Calculations on an N atom (bonded to 2 C and Hf; one of 2 alike) of intact adsorbed HfCp(NMe2)3 on hydroxylated anatase TiO2(001) at a terminal OH coverage of 4.7 nm⁻² (adsorbate coverage of 0.78 per nm²) with r2SCAN on r2SCAN+rVV10 geometries (remark: the real surface's full reconstruction is left out; at best metastable, as a reacted form is lower) yield a Bader charge of N (ground state) of -1.27 e, a Bader charge of N (with the core hole, counting its charge) of -1.19 e, an adsorbate's gain of Bader electrons with the core hole (which overstates the charge transfer) of 0.11 and a range of the initial-state N 1s shifts over the like atoms (highest less lowest) of 0.14 eV.
With PBE0-D3(BJ)/SMD//B3LYP-D4 with no outer waters and a literature proton hydration energy, we obtain for the dissociation of aqueous [Y(C6H5O7)(H2O)5] into H⁺ and [Y(C6H4O7)(H2O)5]⁻ (ligand, in any protonation state: citrate) (remark: the same calculation in ωB97M-V/SMD missed its lab check; the method's mean absolute error on like measurements is 4.1 log units) a pKa at 25 °C of 15.0.
With r2SCAN+rVV10 on rescaled rev-vdW-DF2 geometries, we obtain for a single Nb-for-Ni substitution (site depth 3.8 Å) in Ni-terminated δ-Ni2Si(100) (crystal axes b, a, c in order of increasing length) (remark: the same calculation in rev-vdW-DF2 missed its lab check on pure metals; the clean slab may be magnetic; a whole plane shifted sideways, so it may depend on the slab's size) a substitution energy (Nb taken from solid Nb, Ni returned to ferromagnetic solid Ni) of 1.36 eV.
With HSE, we obtain for the (Sn_Hf + C_O) complex in monoclinic hafnium oxide (O site type: 4 × Hf at mean 2.20 Å, spin polarization 2 μB at q = 0 and 1 μB at q = -1, metastable minimum used for q = 0) (remark: one charge is never the lowest (negative U); such energies were too low in their lab check) a vertical emission energy if radiative (electron capture at charge 0) of 2.10 eV and a vertical photoionization energy (electron release from charge -1) of 4.08 eV.
Calculations on a rocksalt (RS) AlN supercell with substitutional doping of 4.17 Si per 100 cations and 4.17 C per 100 anions (unstressed, disorder represented by a single Al46Si2C2N46 quasirandom cell) with r2SCAN+rVV10 yield a mean Bader charge of Al of 2.54 e, a mean Bader charge of Si of 3.11 e, a mean Bader charge of C of -3.18 e and a mean Bader charge of N of -2.54 e.
Calculations on aniline adsorbed on bare β-Si3N4(10-10) (intact molecule, surface coverage 0.76 nm^-2) with r2SCAN+rVV10 (remark: at best metastable, as a reacted form is lower in r2SCAN+rVV10; a bond of the surface opens) yield a deformation energy of the surface of 0.63 eV, a deformation energy of the adsorbate of 0.14 eV, an interaction energy of the deformed adsorbate and surface of -3.37 eV and a nonlocal dispersion term of the adsorption energy of -0.47 eV.
With RPBE//r2SCAN+rVV10, we obtain for the reaction N-H* + Sn(NMe2)4 → N-Sn(NMe2)3* + HNMe2 (first ligand exchange) on NH2-functionalized Si(100)-(2×1) with one NH2/H pair on each dimer, identically oriented throughout the row (periodic cell with a 1.18 nm² cross section) (remark: not checked against measurements) an adsorption energy before reaction (negative if bound) of 0.73 eV, a reaction energy (from the separated reactants to the separated products) of 0.16 eV, a reaction energy (from the separated reactants to the separated products, at the best site found) of 0.08 eV, a reaction energy (from the separated reactants to the adsorbed products, before desorption) of 1.08 eV and a desorption energy of the gaseous product of -0.92 eV.
Calculations on the band of the Zr-Cl stretch of Cl bonded to Zr (one mode per cell) at the reacting site after the step Hf-O-H* + ZrCl4 → Hf-O-ZrCl3* + HCl (earlier: HfCl4 binds at O-H and loses Cl as HCl, then H2O replaces the grafted group's Cl with OH, releasing HCl (three times)) on α-cristobalite SiO2(101) with 4.9 single silanols per nm² (1.6 nm² cell) with rev-vdW-DF2 (remark: not checked against measurements; the product may have lower forms; less sure, as it couples to atoms that were held) yield an infrared intensity (per cell, field normal to the surface) of 0.1 km/mol.
With optB86b-vdW on r2SCAN geometries, we obtain for Cu in solid solution in titanium monosilicide (Pnma) (rich limits from the elemental reference phases or the onset of spontaneous vacancy formation, neglecting secondary compound phases) (remark: not checked against measurements) an equilibrium activation energy of diffusion as an interstitial, from its most stable site (Ti-rich) of 4.88 eV and an equilibrium activation energy of diffusion as an interstitial, from its most stable site (Si-rich) of 3.33 eV.
With r²SCAN, we obtain for an O atom (bonded to 2 In and 2 Zn; 3.83 Å from the defect) at interstitial H (charge -1; as a hydroxyl; nearest metals Zn at 2.4 Å, Ga at 2.4 Å, Zn at 2.4 Å, Zn at 2.7 Å and Ga at 3.1 Å) in amorphous In-Ga-Zn-O (In:Ga:Zn = 2:1:3) (remark: such values missed their lab check; a learned potential made the glass; it may ionize in a larger cell; metals trap two of the electrons, and in HSE06 such forms are almost never as stable as charge +1; the sign means little, as η is near 1) a quadrupole coupling C_Q of ¹⁷O of 2.60 MHz and a field-gradient asymmetry η of 0.98.
Calculations on the reaction Al(CH3CH(CH2)CH3)I2* → Al(CH3CH(CH2)CH3)I* + I* on Al/Cu-terminated η2-CuAl(001) (axes b < c < a) with optB88-vdW//rev-vdW-DF2 (remark: the same calculation in rev-vdW-DF2 missed its lab check; no saddle was found on the path) yield an energy of the proposed path's top above the adsorbed reactant of 0.37 eV and an energy of the proposed path's top relative to the gas-phase reactant of -2.23 eV.
Calculations on a Rh_Ti center in PZT 50/50 (R3m) with HSE yield a distance from the Rh atom to its nearest neighbour, O (charge -1) of 2.02 Å, a displacement of the Rh atom from the lattice site (charge -1) of 0.16 Å, a distance from the Rh atom to its nearest neighbour, O (charge -3) of 2.02 Å and a displacement of the Rh atom from the lattice site (charge -3) of 0.79 Å.
Calculations on the reaction Ru(C2H5)Cp(CO)2* → RuCp(CO)2* + C2H5* on Ru(10-15) precovered with 1.8 (Cp) per nm² (simulation cell of 1.69 nm² in the surface plane) with optB88-vdW//rev-vdW-DF2 (remark: the same calculation in rev-vdW-DF2 missed its lab check on clean surfaces' barriers; the barrier may be far too high, as the path may not begin at the reactant's lowest pose) yield an activation barrier from the adsorbed reactant of 1.11 eV and an energy of the transition state relative to the gas-phase reactant of -2.09 eV.
With r2SCAN+rVV10//rev-vdW-DF2, we obtain for loss of SiH3 from adsorbed Si3H8, giving SiH3SiH2* and SiH3*, on Si-terminated CoSi2(111) already carrying 6.3 CH2CHCH2 per nm² (simulation cell of 1.12 nm² in the surface plane) (remark: the same calculation in rev-vdW-DF2 missed its lab check on clean surfaces' barriers; the surface itself rearranges; the layer rearranges into a higher form than its reference, and a lower one may exist; the search may have missed a lower arrangement of the layer; no saddle, and the path may rise further) an energy of the proposed path's top above the separately adsorbed products of 1.50 eV.
With harmonic transition-state theory on r2SCAN+rVV10//rev-vdW-DF2, we obtain for the dissociation of adsorbed MoOCl3 into adsorbed MoOCl2 and Cl on Zn-precovered Mo(110) (14.3 Zn atoms per nm²) (simulation cell of 1.12 nm² in the surface plane) (remark: the same calculation in rev-vdW-DF2 missed its lab check on clean surfaces' barriers; may be too fast, as any rise to the separated fragments isn't counted) a log10 of the forward rate constant in s⁻¹ (200 °C) of 8.4, a log10 of the forward rate constant in s⁻¹ (300 °C) of 9.2, a log10 of the forward rate constant in s⁻¹ (400 °C) of 9.8 and a log10 of the reaction probability per collision from the gas (300 °C) of 0.0.
Calculations on one F atom replacing one O atom in amorphous In-Ga-Zn oxide (In:Ga:Zn atomic ratio 10:1:1) (O site, originally CN = 4 with r(O–In) = 2.11, 2.18, 2.20, 2.44 Å) with r²SCAN (remark: a learned potential made the glass; not checked against measurements; one site in one model) yield a Fermi level, counted upwards from the conduction band minimum, at which the ion takes two electrons and parts into a neutral O vacancy and a distant ion (charge +1) of 1.17 eV.